DFT results

Calculations on Fe5Ga (Cmmm, No. 65) with MACE-MPA-0 (machine-learned potential) (remark: without LO-TO splitting) yield a highest zone-center phonon frequency of 280 cm-1.
With PBEsol, we obtain for Ga4Al3PAs6 (R3m) (on the lattice of In4Al3PAs6) (remark: without LO-TO splitting) a highest zone-center phonon frequency of 355 cm-1.